Computed values

Task: estimate the r²SCAN result for monoclinic zirconium trialuminide [C2/m].
Answer: near-Fermi-level density of states (DOS, window half-width ≈ 0.4 eV) 0.245 states/eV per atom

Task: estimate the r2SCAN+SOC result for a neutral C vacancy (V_C) (site 5 of 6) in trigonal C6Nb2Si3W [P3m1] (simulation box of 48 atoms).
Answer: near-Fermi-level density of states (DOS, window half-width ≈ 0.4 eV) 0.290 states/eV per atom

Q: What does mTASK give for a neutral Te-on-Cr antisite defect (Te_Cr) in tetragonal PdCr2Te4 (palladium chromium telluride) [I41/amd] (simulation box of 28 atoms)?
A: The near-Fermi-level density of states (DOS, window half-width ≈ 0.4 eV) is 0.459 states/eV per atom, the spin polarization around the Fermi energy is -10.33 %, the total magnetization of the cell is 19.68 Bohr magnetons and the highest spin moment of any atom is 3.639 Bohr magnetons.

Q: What does GGA-PBEsol give for cubic FeNbF6 (iron niobium fluoride) [Fm-3m]?
A: The near-Fermi-level density of states (DOS, window half-width ≈ 0.4 eV) is 0.565 states/eV per atom, the spin polarization around the Fermi energy is -98.70 % and the highest spin moment of any atom is 3.455 Bohr magnetons.

Task: estimate the HSE result for a neutral Cd-on-Te antisite (next to 4 Cd and 2 Sn) in CdSn4Te5 [I4/mmm] (50-atom cell).
Answer: near-Fermi-level density of states (DOS, window half-width ≈ 0.4 eV) 0.162 states/eV per atom

Task: estimate the GGA-PBEsol result for tetragonal MoRu2Ni intermetallic [P4/mmm].
Answer: near-Fermi-level density of states (DOS, window half-width ≈ 0.4 eV) 0.838 states/eV per atom

Task: estimate the LDA+U result for rhombohedral Sr2MgRhO6 (strontium magnesium rhodium oxide) [R-3] (remark: not the ground state).
Answer: near-Fermi-level density of states (DOS, window half-width ≈ 0.4 eV) 0.628 states/eV per atom and highest spin moment of any atom 0.000 Bohr magnetons

Q: What does LDA give for P substituting for N (P_N) in cubic Zr3Zn3N (zirconium zinc nitride) [Fd-3m] (1 out of 4) (remark: doubtful: the average over energy may be far from the value at the Fermi level itself, and can even change the other way)?
A: The near-Fermi-level density of states (DOS, window half-width ≈ 0.4 eV) is 0.657 states/eV per atom.

Task: estimate the GGA-PBEsol result for Gd substituting for Y (Gd_Y) (15-fold site) in Mn5Si3-type Si3Y5 (1 out of 20).
Answer: near-Fermi-level density of states (DOS, window half-width ≈ 0.4 eV) 0.698 states/eV per atom, spin polarization around the Fermi energy -1.63 %, total magnetization of the cell 7.371 Bohr magnetons and highest spin moment of any atom 7.087 Bohr magnetons

Task: estimate the r2SCAN+rVV10 result for a neutral Mo vacancy (next to 8 Nb) in Nb7Mo5 [Cmmm] (24-atom cell).
Answer: near-Fermi-level density of states (DOS, window half-width ≈ 0.4 eV) 0.838 states/eV per atom

Task: estimate the OFR2 result for a neutral Bi-on-Mg antisite defect (Bi_Mg) in rhombohedral Mg3Rh3Bi intermetallic [R-3m] (simulation box of 28 atoms).
Answer: near-Fermi-level density of states (DOS, window half-width ≈ 0.4 eV) 0.498 states/eV per atom

Q: What does r²SCAN give for Sn substituting for Nb (Sn_Nb) in cubic Laves phase Cr2Nb (1 out of 8)?
A: The near-Fermi-level density of states (DOS, window half-width ≈ 0.4 eV) is 0.859 states/eV per atom.

Task: estimate the GGA-PBEsol result for orthorhombic ordered YTe0.25S0.75 [Cmmm].
Answer: near-Fermi-level density of states (DOS, window half-width ≈ 0.4 eV) 0.386 states/eV per atom

Task: estimate the r²SCAN result for tetragonal TaMo3 intermetallic [P4/nmm].
Answer: near-Fermi-level density of states (DOS, window half-width ≈ 0.4 eV) 0.442 states/eV per atom

Q: What does r²SCAN give for Ti10Si7 [P-31m]?
A: The near-Fermi-level density of states (DOS, window half-width ≈ 0.4 eV) is 0.672 states/eV per atom.

Q: What does r2SCAN+rVV10 give for Cr substituting for Ti (Cr_Ti) in AlCTi2 MAX phase [P63/mmc] (1 out of 16)?
A: The near-Fermi-level density of states (DOS, window half-width ≈ 0.4 eV) is 0.395 states/eV per atom.

Q: What does HSE give for a neutral Mg-on-In antisite defect (Mg_In) in tetragonal ordered Mg1.5Zn0.5In [P4/mmm] (simulation box of 24 atoms)?
A: The near-Fermi-level density of states (DOS, window half-width ≈ 0.4 eV) is 0.326 states/eV per atom.

Q: What does r2SCAN+SOC give for the neutral C self-interstitial (C_i) in rhombohedral Hf6TiC7 (hafnium titanium carbide) [R-3m] (simulation box of 42 atoms)?
A: The near-Fermi-level density of states (DOS, window half-width ≈ 0.4 eV) is 0.152 states/eV per atom.

Q: What does r2SCAN+SOC give for trigonal TaNb2WCo8 intermetallic [P3m1]?
A: The near-Fermi-level density of states (DOS, window half-width ≈ 0.4 eV) is 1.402 states/eV per atom.

Task: estimate the r2SCAN+rVV10 result for Ge substituting for Ga (Ge_Ga) in hexagonal Hf4AuGaN2 (hafnium gold gallium nitride) [P-6m2] (1 out of 4).
Answer: near-Fermi-level density of states (DOS, window half-width ≈ 0.4 eV) 0.318 states/eV per atom

Q: What does GGA-PBEsol give for orthorhombic ordered LaCuAs0.75P0.25 [Imm2]?
A: The near-Fermi-level density of states (DOS, window half-width ≈ 0.4 eV) is 0.618 states/eV per atom and the formation energy referenced to the P63/mmc phases of LaCuP and LaCuAs is 2.788 meV atom⁻¹.

Task: estimate the r²SCAN result for cubic WMnRu2 intermetallic [Fm-3m].
Answer: near-Fermi-level density of states (DOS, window half-width ≈ 0.4 eV) 0.352 states/eV per atom, spin polarization around the Fermi energy 32.85 % and highest spin moment of any atom 3.844 Bohr magnetons

Q: What does mBEEF give for Hg substituting for In (Hg_In) (10-fold site) in hexagonal Zn2In3 intermetallic [P63/mmc] (1 out of 18)?
A: The near-Fermi-level density of states (DOS, window half-width ≈ 0.4 eV) is 0.356 states/eV per atom.

Task: estimate the r2SCAN+SOC result for a neutral Nb vacancy (V_Nb) (site 4 of 4) in trigonal CHf2N5Nb4 [P3m1] (simulation box of 48 atoms).
Answer: near-Fermi-level density of states (DOS, window half-width ≈ 0.4 eV) 0.283 states/eV per atom